Ca2Ir2Zn3Sn [Cm] was studied in DFT-r2SCAN, where its second-order elastic constant C44 equals 41.9 GPa, its second-order elastic constant C55 equals 25.4 GPa, its second-order elastic constant C66 equals 26.1 GPa, its second-order elastic constant C15 equals 2.7 GPa, its second-order elastic constant C25 equals -3.5 GPa and its second-order elastic constant C35 equals -8.4 GPa.
Within r2SCAN+U, AuCr3O8 [C2/m] is found to have a largest sphere-integrated spin magnetic moment of 2.30 μB.